Computed values

Task: estimate the r2SCAN result for Nb5Al3 (I4/mcm).
Answer: theoretical band gap 0.00 eV

Q: What does PET-MAD-S 1.6 (machine-learned potential) give for cadmium polonide (F-43m)?
A: The formation energy is -0.37 eV/atom.

Task: estimate the r2SCAN result for the (10-10) surface of Pd5Ni (R32) (8.1 Å film).
Answer: mean distance to the nearest neighbour 2.588 Å, distance between the film's outermost nuclei 6.756 Å and shortest distance between two atoms 2.463 Å

Task: estimate the r2SCAN result for SnGe5C2 (Pmm2).
Answer: density 6.167 g/cm³, mean distance to the nearest neighbour 2.122 Å, lattice constant a 2.735 Å, lattice constant b 8.902 Å, lattice constant c 5.595 Å and mean distance from Ge to its nearest neighbour 2.218 Å

Task: estimate the r2SCAN result for the (001) facet of Ni2Cu (I4_1/amd) (d_slab = 10.5 Å).
Answer: surface energy 2.11 J/m2

Q: What does BLYP give for the (110) facet of TaCo5Al4 (P4/mmm) (d_slab = 7.9 Å)?
A: The density of states within about 0.2 eV of the Fermi level is 0.814 states/eV per atom.

Q: What does HSEsol give for an In-for-Si substitution (In_{Si}) in magnesium orthosilicate (Fddd) (1 out of 4) (remark: doubtful: the run may have ended in a false, metastable or unconverged electronic or spin state)?
A: The theoretical widest gap near the Fermi level is 4.439 eV, the theoretical gap between filled and empty levels is 0.000 eV and the largest spin moment on one atom is 0.181 μB.
Experiment gives undoped Mg2SiO4 (forsterite, Pnma) a band gap of 8.8 eV.

Task: estimate the r2SCAN result for MoFe3Co (P1) (remark: doubtful).
Answer: volume 12.3 Å³/atom

Task: estimate the HSE06 result for SrPbTa2O7 (C2).
Answer: mean distance from Sr to its 6 nearest neighbours 2.498 Å and mean distance from Pb to its 6 nearest neighbours 2.535 Å

Q: What does HSE06 give for the (110) facet of titanium monosulfide (I4_1md) (d_slab = 11.3 Å)?
A: The electron affinity is 2.77 eV.

Q: What does r2SCAN give for an In-for-Zn substitution (In_{Zn}) in Zn4P6N12O (I-43m) (1 out of 8)?
A: The lattice constant a is 8.070 Å, the mean distance from the doped site to its 4 nearest neighbours is 2.255 Å and the change in volume per atom is 1.738 %.

Q: What does LDA give for β-Ti3Au (Pm-3n)?
A: The density of states within about 0.4 eV of the Fermi level is 1.146 states/eV per atom.

Task: estimate the LDA result for Co3PdFe (Cmcm).
Answer: net magnetic moment 1.52 μB/atom

Q: What does optB88-vdW give for a film with its surfaces parallel to the (10-11) planes of Ba2Sr7 (≈10-Å-thick layer, film plane {811} in the underlying cubic frame)?
A: The work function is 2.45 eV.

Q: What does r2SCAN give for the (11-20) surface of GdCuGe (P63/mmc) (4.2 Å film)?
A: The largest spin moment on one atom is 7.064 μB.

Task: estimate the PBEsol result for ZrTi3Pt4Pd8 (I4/mmm).
Answer: bulk modulus 224 GPa

Task: estimate the PBEsol result for Ba4Te3Se (Im-3m).
Answer: mean electron effective mass 0.24 m_e

Task: estimate the HSE06 result for LaAg2Al3 (P6/mmm).
Answer: density of states within about 0.4 eV of the Fermi level 0.227 states/eV per atom

Q: What does PBEsol give for MgHgTe2 (Pmn2_1)?
A: The formation energy is -0.47 eV/atom.

Task: estimate the r2SCAN result for Zr5Ru (C2/m).
Answer: volume 21.2 Å³/atom

Q: What does PBEsol+SOC give for TiPdNiAl (F-43m)?
A: The density of states within about 0.4 eV of the Fermi level is 0.782 states/eV per atom.

Q: What does LDA give for a neutral Te interstitial in Sn3Ge5SeTe7 (P1) (32-atom cell, from the pure elements) (remark: doubtful: it includes the strain energy of another functional's geometry)?
A: The formation energy is 2.35 eV.

Task: estimate the optB86b-vdW result for a neutral Ag vacancy in CaYAgIn (F-43m) (32-atom cell).
Answer: density of states within about 0.4 eV of the Fermi level 0.602 states/eV per atom

Task: estimate the r2SCAN result for a neutral Li interstitial in Cd2SSe (Cm) (32-atom cell, from the pure elements).
Answer: formation energy -0.05 eV